{"compound": "Al4P3N", "space_group": "R3m", "method": "DFT-r2SCAN", "ΔHf [eV per atom]": -0.7}
{"compound": "BaSrScNbO6", "space_group": "Cm", "system": "-0.5% biaxial strain in the (001) plane", "method": "DFT-r2SCAN", "strain-induced change in total energy [meV per atom]": 0.663, "direction-averaged in-plane stress σip (positive for tension) [GPa]": -1.567}
{"compound": "SrMgZn2F8", "space_group": "Cmmm", "system": "+2.4% biaxial strain in the (001) plane", "method": "DFT-HSE06", "computed lowest direct bandgap [eV]": 7.223}
{"compound": "FrRbK2OCl2", "space_group": "I4mm", "method": "SCAN+rVV10", "electron effective mass [m_e]": 0.41}
{"compound": "MgAg2SiTe4", "space_group": "I-42m", "system": "-2% biaxial strain in the (100) plane", "method": "DFT-PBEsol", "remark": "without LO-TO splitting", "ω_max(Γ) [cm-1]": 348}
{"compound": "La4Y2SnSiC2", "space_group": "I4/mmm", "method": "DFT-HSE06", "K0 [GPa]": 73}
{"compound": "Hf3S5Te", "space_group": "P3m1", "method": "DFT (LDA)", "density of states within about 0.2 eV of the Fermi energy [states/eV per atom]": 0.199}
{"compound": "Mo3SSe4Te", "space_group": "Cm", "system": "-3.6% biaxial strain in the (100) plane", "method": "GFN1-xTB (tight binding)", "remark": "doubtful: it relaxed to a cell whose proportions differ from the given one's by over 8%", "strain-induced change in total energy [meV per atom]": 20.43, "direction-averaged in-plane stress σip (positive for tension) [GPa]": -5.166}
{"compound": "ScTiO", "space_group": "P4/nmm", "method": "MACE-MPA-0 (machine-learned potential)", "lowest zone-center optical phonon frequency (negative if imaginary) [cm-1]": 135.6}
{"compound": "cubic pyrochlore Ca2Ta2O7", "system": "at 5 GPa", "method": "DFT-r2SCAN", "lowest zone-center optical phonon frequency (negative if imaginary) [cm-1]": 56.14, "ε∞ (isotropic average)": 4.490, "zero-frequency electronic refractive index (directional average)": 2.119, "ne − no": 0.000}
{"compound": "CsBrF2", "space_group": "Pnnm", "system": "at 8 GPa", "method": "DFT-PBEsol", "V/N [A^3/atom]": 19}
{"compound": "ordered Ge0.5Si5.5C", "space_group": "R3m", "system": "-2.4% uniaxial strain along [0001]", "method": "DFT-r2SCAN", "average Poisson strain [%]": 0.533}